{"compound": "zinc-blende AlAs", "space_group": "F-43m", "system": "-2.4% strain applied along the [001] axis", "method": "CHGNet 0.3.0 (machine-learned potential)", "energy difference ΔE with respect to the unstrained lattice [meV atom⁻¹]": 0.521, "uniaxial tensile stress (negative in compression) [GPa]": -0.350}